Simulation summary

crystal  space group  case  theory  calculated energy band gap [eV]  measured
C11b MoGe2  -  at 3 GPa  WC+SOC  0.0  MoGe2 (phase not stated) at ambient pressure: band gap 0 eV (metallic, no gap)
Al2In2PAs3  Cm  -2.4% uniaxial strain along [010]  DFT (PBE)  0.8  -
NbTi2TaSi4  Pmmm  at 16 GPa  SCAN  0.0  -
ordered Hf0.5Zr0.5O2  P21  -  PW91  4.0  -